Simulation summary

compound & case & method & remark & mean QTAIM charge of the cations in cation plane 13 [e] & mean QTAIM charge of the cations in cation plane 14 [e] & mean QTAIM charge of the cations in cation plane 15 [e] & mean QTAIM charge of the cations in cation plane 16 [e] & mean QTAIM charge of the cations in cation plane 17 [e] \\
\hline
short-circuited Pt/PbTiO$_{3}$/Pt heterostructure (tetragonal P4mm film, all layers (001)-oriented) & 17 cation planes thick, ending in PbO, fcc Pt strained to fit the film, single domain, with Ba in place of all the outermost cations at its top interface, polarized away from the top interface, planes counted from the interface that the polarization points away from & r2SCAN+rVV10 & not checked against measurements; an interface reacted & 1.43 & 2.29 & 1.43 & 2.29 & 1.18 \\